DFT results

Compound; Symmetry; System; Functional; Remark; Result
Al1 Zn3 Zr4; P4/mmm; (110) slab, 8.6 Å film; LDA; -; density of electronic states g(E) within roughly 0.2 eV on either side of the Fermi level 0.963 states/eV per atom
Co6 Fe5 Si1; Immm; (001) slab, 11.8 Å film; r²SCAN; -; "density of electronic states g(E) within roughly 0.2 eV on either side of the Fermi level 0.437 states/eV per atom; electron spin polarization in an energy window around EF -17.22 %; highest spin magnetic moment among all atomic sites 3.199 Bohr magnetons"
Co1 Ir3; P-6m2; (11-20) slab, 5.4 Å film; r²SCAN; -; "density of electronic states g(E) within roughly 0.2 eV on either side of the Fermi level 1.176 states/eV per atom; electron spin polarization in an energy window around EF -5.05 %; highest spin magnetic moment among all atomic sites 2.212 Bohr magnetons"
Ir4 Sc1 Y3; P4/mmm; (110) slab, 6.9 Å film; r²SCAN; doubtful; density of electronic states g(E) within roughly 0.2 eV on either side of the Fermi level 0.587 states/eV per atom
Au1 Bi2 Ca1; P4/nmm; (100) slab, 11.7 Å film; HSE06; -; density of electronic states g(E) within roughly 0.2 eV on either side of the Fermi level 0.373 states/eV per atom
La1 Si1 Zn1; P-6m2; (11-20) slab, 16.7 Å film; r²SCAN+SOC; -; density of electronic states g(E) within roughly 0.2 eV on either side of the Fermi level 0.752 states/eV per atom
In2 La1 Pd1 Rh1; P4/nmm; (100) slab, 4.5 Å film; PBEsol; -; density of electronic states g(E) within roughly 0.2 eV on either side of the Fermi level 0.575 states/eV per atom
Mo1 Nb1 Ti1; P3m1; -; optB88-vdW; -; "density of electronic states g(E) within roughly 0.2 eV on either side of the Fermi level 1.241 states/eV per atom; average Fermi velocity 3.202 10⁵ m/s"
P1 Se1 Ti1; Immm; (100) slab, 10.0 Å film; PBEsol; -; density of electronic states g(E) within roughly 0.2 eV on either side of the Fermi level 0.417 states/eV per atom
Mg5Rh4Ga2; P-1; (001) surface, 7.5 Å film; r²SCAN+D3(BJ)-ATM+SOC; -; density of electronic states g(E) within roughly 0.2 eV on either side of the Fermi level 0.418 states/eV per atom
ZrGe; Pnma; -; HSE06; -; density of electronic states g(E) within roughly 0.2 eV on either side of the Fermi level 0.181 states/eV per atom
Ir3 Ti1; P63/mmc; (10-11) slab, 9.6 Å film; r²SCAN; -; density of electronic states g(E) within roughly 0.2 eV on either side of the Fermi level 0.718 states/eV per atom
Au3 Bi1 In1 Sb1; P21/m; (100) slab, 14.8 Å film; HSE06; -; density of electronic states g(E) within roughly 0.2 eV on either side of the Fermi level 0.340 states/eV per atom
Co1 Ni5; P4/mmm; -; r²SCAN; -; "density of electronic states g(E) within roughly 0.2 eV on either side of the Fermi level 1.071 states/eV per atom; electron spin polarization in an energy window around EF -72.60 %; highest spin magnetic moment among all atomic sites 1.974 Bohr magnetons"
Nb1 Ni8; I4/mmm; (100) slab, 15.0 Å film; PBEsol; -; "density of electronic states g(E) within roughly 0.2 eV on either side of the Fermi level 1.398 states/eV per atom; electron spin polarization in an energy window around EF -44.33 %; highest spin magnetic moment among all atomic sites 0.589 Bohr magnetons"
Hf1 N3 Nb1 Ti1; P3m1; (11-20) slab, 4.6 Å film; BLYP; -; density of electronic states g(E) within roughly 0.2 eV on either side of the Fermi level 0.587 states/eV per atom
In1 Ta3; -; (110) slab, about 7 Å thick, with Cd for the outermost In; mBEEF; -; density of electronic states g(E) within roughly 0.2 eV on either side of the Fermi level 0.994 states/eV per atom
Al4 Fe5 W1; P4/mmm; (101) slab, 8.5 Å film; PBEsol; -; "density of electronic states g(E) within roughly 0.2 eV on either side of the Fermi level 0.796 states/eV per atom; electron spin polarization in an energy window around EF -5.83 %; highest spin magnetic moment among all atomic sites 2.680 Bohr magnetons"
Ge1 Ni2 Si1 Ti2; Pmc21; (010) slab, 7.0 Å film; HISS; -; density of electronic states g(E) within roughly 0.2 eV on either side of the Fermi level 0.585 states/eV per atom
Ag1 Au1 Sc1; I4mm; (110) slab, 5.0 Å film; HSE06; -; density of electronic states g(E) within roughly 0.2 eV on either side of the Fermi level 0.500 states/eV per atom
TiVCrMn; F-43m; (110) surface, 4.1 Å film; r²SCAN; -; density of electronic states g(E) within roughly 0.2 eV on either side of the Fermi level 1.445 states/eV per atom
Ge2 Ni2 Sr1; I4/mmm; -; vdW-DF2; -; density of electronic states g(E) within roughly 0.2 eV on either side of the Fermi level 0.614 states/eV per atom
Pt1 Sr1 Zn1; P4/nmm; (100) slab, 10.8 Å film; HSE06; -; density of electronic states g(E) within roughly 0.2 eV on either side of the Fermi level 0.335 states/eV per atom
NiAu4Ag; P4/mmm; -; LDA; -; density of electronic states g(E) within roughly 0.2 eV on either side of the Fermi level 0.490 states/eV per atom